[PBEsol] LiAlI4 (lithium tetraiodoaluminate) (I-4, No. 82), -1.5% biaxial strain in the (100) plane, other dimensions held: lowest optical phonon at the zone centre (negative if imaginary) = 30.13 cm⁻¹
[TASK] NaAsS2 (Cc): hole mass (harmonic mean over directions) = 1.153 m_e
[r2SCAN] Sc5C3N (P63mc, No. 186), +4.5% shear strain between [0001] and [1-100]: energy relative to the unstrained cell = 4.597 meV/atom, shear stress = 2.144 GPa
[GAM] Zn4SSe2Te (P-4m2, No. 115) (remark: doubtful): hole mass (harmonic mean over directions) = 0.272 m_e
[HISS+SOC] KNaTl2Cl4 (P2/m), on the lattice of KNaTl2Br4: computed smallest direct gap = 4.717 eV
[MACE-MPA-0 (machine-learned potential)] Mo3HfCN3 (P4mm): formation energy = -0.6 eV per atom
[PBEsol] KNaLi2Se2 (P4mm, No. 99): mean electron effective mass = 0.26 electron masses
[PET-OMat-S (machine-learned potential)] Ga3Al2AsBi4 (Imm2, No. 44): formation energy = 0.0 eV per atom